First-principles data

Task: estimate the MACE-MPA-0 (machine-learned potential) result for Na3TeF (space group Pm-3m) (-2.4% biaxial strain in the (001) plane) (remark: without LO-TO splitting).
Answer: ω_max(Γ) 260 cm-1